Computed values

NiAg₂CuAl₄ (P3m1) by vdW-DF-C09 (remark: doubtful: it includes the strain energy of another functional's geometry) => formation energy from the elements -0.20 eV atom⁻¹